DFT results

DFT-PBEsol gives TaAs (space group R3m) a mean density of states in a window of roughly ±0.2 eV centred on E_F of 0.475 states/eV per atom, an avg. Fermi velocity v_F of 2.968 10⁵ m/s, a Drude plasma energy ħω_p averaged over directions of 3.134 eV, an unscreened plasma energy in the basal plane of 3.510 eV, an intraband plasma energy for polarisation parallel to the c axis of 2.196 eV and a directionally averaged resistivity–mean free path product of 20.01 10⁻¹⁶ Ω m².
r2SCAN+SOC gives YHf2N3 (space group P-3m1) a mean density of states in a window of roughly ±0.2 eV centred on E_F of 0.242 states/eV per atom.
DFT-PBEsol gives InAl3P4 (space group Pm) (remark: doubtful) a CBM effective mass of 0.32 m₀.
hybrid DFT (HSE06) predicts that Li2SrS2 (space group P-3m1) (on the lattice of Li2SrSe2) has a calculated bandgap energy of 4.28 eV.
PET-OMat-S (machine-learned potential) gives MoSiGe (space group P3212) a cell volume per atom of 14.5 A^3/atom.
HISS predicts that Zr3Zn (space group Pmmm) has a cell volume per atom of 21.0 A^3/atom.
DFT-PBEsol gives cassiterite (SnO2) (+1.5% shear strain between [100] and [001]) an elastic strain energy of 0.764 meV/atom and a shearing stress of 1.331 GPa.
DFT (r2SCAN) predicts that NbPt2Ag (space group P4/mmm) has a density ρ of 14.95 g/cm³, an average nearest-neighbour interatomic distance of 2.772 angstrom, a lattice constant a of 3.416 angstrom, a cell parameter along the c axis of 5.625 angstrom and an average nearest-neighbor distance at the 10-coordinate Nb site of 2.786 angstrom.
DFT-PBEsol gives AgInSTe (space group I212121) a θ_D^el of 175.7 K.
Measurements on AlN (P63mc) find a band gap of 6.2 eV (wurtzite, 300 K, direct). DD-r2SCANH predicts that AlN has a calculated minimum vertical band gap of 6.553 eV.
DFT (r2SCAN) predicts that TaZrVN3 (space group P-6) has an electron-phonon resistivity at 300 K of 56.0 micro-ohm cm.
PET-OMat-S (machine-learned potential) predicts that Nb3IrPt2 (space group P4/mmm) has a G_VRH of 106.9 GPa, an isotropic Young's modulus in the Voigt–Reuss–Hill (VRH) scheme of 277.2 GPa, an elastic constant C11 of 428.1 GPa, an elastic constant C12 of 86.04 GPa, an elastic constant C13 of 154.9 GPa and an elastic constant C33 of 394.9 GPa.